| Crystal | Symmetry | Case | Functional | Strain energy E_s [meV per atom] | Shear stress τ [GPa] |
|---|---|---|---|---|---|
| MgTiS3 | P1, no. 1 | +2.25% shear deformation between [100] and [010] | LDA | 0.965 | 0.756 |